First-principles data

1. beta-Ga2O3 in C2/m, interstitial Ti, in the lowest form on its migration path: PBEsol (remark: a rival form or path lies close; not checked against measurements) lowest principal value of the elastic dipole (positive if it expands the crystal) (charge +4, Fermi level at the valence band top) 1.1 eV, middle principal value of the elastic dipole (positive if it expands the crystal) (charge +4, Fermi level at the valence band top) 16.4 eV, highest principal value of the elastic dipole (positive if it expands the crystal) (charge +4, Fermi level at the valence band top) 27.3 eV
2. θ-copper dialuminide in I4/mcm, no. 140, P(Cu): RPBE (remark: not checked against measurements) lowest principal value of the elastic dipole (positive if it expands the crystal) 0.3 eV, middle principal value of the elastic dipole (positive if it expands the crystal) 0.3 eV, highest principal value of the elastic dipole (positive if it expands the crystal) 5.3 eV
3. sinoite (disilicon dinitride oxide), F(O)–V(N) complex, lowest-energy structure taken separately for each charge: DD-r²SCAN (remark: the supercell may bias an open shell's anisotropy; not checked against measurements) lowest principal value of the elastic dipole (positive if it expands the crystal) (charge -1, Fermi level at the valence band top) -16.8 eV, middle principal value of the elastic dipole (positive if it expands the crystal) (charge -1, Fermi level at the valence band top) -1.1 eV, highest principal value of the elastic dipole (positive if it expands the crystal) (charge -1, Fermi level at the valence band top) 5.2 eV
4. 3C-silicon carbide, B(C)–V(C) complex, lowest-energy structure taken separately for each charge: DD-r²SCAN (remark: not checked against measurements) lowest principal value of the elastic dipole (positive if it expands the crystal) (charge -1, Fermi level at the valence band top) -5.8 eV, middle principal value of the elastic dipole (positive if it expands the crystal) (charge -1, Fermi level at the valence band top) -3.3 eV, highest principal value of the elastic dipole (positive if it expands the crystal) (charge -1, Fermi level at the valence band top) 21.6 eV
5. alpha-quartz SiO2 in P3221, interstitial Na, in its lowest form at each charge: DD-r²SCAN (remark: not checked against measurements) lowest principal value of the elastic dipole (positive if it expands the crystal) (charge +1, Fermi level at the valence band top) 0.4 eV, middle principal value of the elastic dipole (positive if it expands the crystal) (charge +1, Fermi level at the valence band top) 1.1 eV, highest principal value of the elastic dipole (positive if it expands the crystal) (charge +1, Fermi level at the valence band top) 7.7 eV
6. cubic indium oxide, Se(O), lowest-energy structure taken separately for each charge: r2SCAN (remark: not checked against measurements) lowest principal value of the elastic dipole (positive if it expands the crystal) (charge 0) 14.2 eV, middle principal value of the elastic dipole (positive if it expands the crystal) (charge 0) 17.0 eV, highest principal value of the elastic dipole (positive if it expands the crystal) (charge 0) 25.8 eV
7. alpha-alumina in R-3c, no. 167, Ag(Al), lowest-energy structure taken separately for each charge: DD-r²SCAN (remark: not checked against measurements) lowest principal value of the elastic dipole (positive if it expands the crystal) (charge -2, Fermi level at the valence band top) 9.4 eV, middle principal value of the elastic dipole (positive if it expands the crystal) (charge -2, Fermi level at the valence band top) 34.7 eV, highest principal value of the elastic dipole (positive if it expands the crystal) (charge -2, Fermi level at the valence band top) 34.7 eV
8. m-hafnium oxide, Re(Hf), lowest-energy structure taken separately for each charge: DD-r²SCAN (remark: the supercell may bias an open shell's anisotropy; not checked against measurements) lowest principal value of the elastic dipole (positive if it expands the crystal) (charge +1, Fermi level at the valence band top) -10.1 eV, middle principal value of the elastic dipole (positive if it expands the crystal) (charge +1, Fermi level at the valence band top) -7.4 eV, highest principal value of the elastic dipole (positive if it expands the crystal) (charge +1, Fermi level at the valence band top) -5.2 eV